Calculated properties

Q: What does B2GP-PLYP-D3(BJ)//ωB97X-D3(BJ) give for the gas-phase dissociative electron attachment e⁻ + Ti(NMe2)2(OH) → Ti(NMe2)(OH)⁻ + NMe2 (remark: not checked against measurements; spin-contaminated)?
A: The thermodynamic threshold (T = 0 K) is 3.38 eV.

Q: What does PBE0-D3(BJ)//ωB97X-D3(BJ) give for the gas-phase dissociative electron attachment e⁻ + Zr(CF3)Cl3 → ZrCl3 + CF3⁻ (remark: not checked against measurements)?
A: The thermodynamic threshold (T = 0 K) is 1.16 eV.

Q: What does r2SCAN-D4//ωB97X-D3(BJ) give for the gas-phase reaction e + AlCl3(AsH3) → AsH3⁺ + AlCl3 + 2e (remark: not checked against measurements)?
A: The thermodynamic threshold (T = 0 K) is 10.35 eV.

Task: estimate the ωB97M-V//ωB97X-D3(BJ) result for the reaction Se(NH<sub>2</sub>)(g) + e⁻ → Se⁻(g) + NH<sub>2</sub>(g) (remark: not checked against measurements).
Answer: thermodynamic threshold (T = 0 K) 0.76 eV

Task: estimate the ωB97M-V//ωB97X-D3(BJ) result for the gas-phase ion-pair formation e⁻ + ZrCl4(CO) → ZrCl3(CO)⁺ + Cl⁻ + e⁻ (remark: not checked against measurements).
Answer: thermodynamic threshold (T = 0 K) 8.18 eV

Task: estimate the PBE0-D3(BJ)//ωB97X-D3(BJ) result for the gas-phase dissociative ionization e⁻ + MoCp(NO) → Mo(NO) + Cp⁺ + 2 e⁻ (remark: not checked against measurements; a ground state's spin is unsure).
Answer: thermodynamic threshold (T = 0 K) 11.75 eV

Q: What does B2GP-PLYP-D3(BJ)//ωB97X-D3(BJ) give for the gas-phase dissociative ionization e⁻ + i-C3F7OCH3 → CF3CF(O)CF3 + CH3⁺ + 2 e⁻ (parent molecule: heptafluoroisopropyl methyl ether) (remark: this method's mean absolute error is over its lab check's limit)?
A: The thermodynamic threshold (T = 0 K) is 13.46 eV.

Task: estimate the B2GP-PLYP-D3(BJ)//ωB97X-D3(BJ) result for the gas-phase dissociative ionization e⁻ + BMe2F → BMeF⁺ + CH3 + 2 e⁻ (remark: not checked against measurements).
Answer: thermodynamic threshold (T = 0 K) 11.33 eV

Q: What does r2SCAN-D4//ωB97X-D3(BJ) give for the electron-impact fragmentation of HfCl(NH<sub>2</sub>) gas into the cation Hf(NH<sub>2</sub>)⁺ and the atomic anion Cl⁻ (remark: not checked against measurements; the spin-orbit correction may lower a closed shell slightly too much)?
A: The thermodynamic threshold (T = 0 K) is 7.95 eV.

Task: estimate the ωB97M-V//ωB97X-D3(BJ) result for the AlBrI⁻ + Br dissociation channel of electron attachment to an isolated AlBr<sub>2</sub>I molecule (remark: not checked against measurements).
Answer: thermodynamic threshold (T = 0 K) 1.45 eV

Task: estimate the ωB97M-V//ωB97X-D3(BJ) result for the gas-phase dissociative electron attachment e⁻ + TaCl4(OCH2CF3) → TaCl4⁻ + OCH2CF3 (remark: not checked against measurements; a ground state's spin is unsure).
Answer: thermodynamic threshold (T = 0 K) 2.00 eV

Task: estimate the r2SCAN-D4//ωB97X-D3(BJ) result for the gas-phase dissociative electron attachment e⁻ + PFBr → PF + Br⁻ (remark: not checked against measurements).
Answer: thermodynamic threshold (T = 0 K) -0.35 eV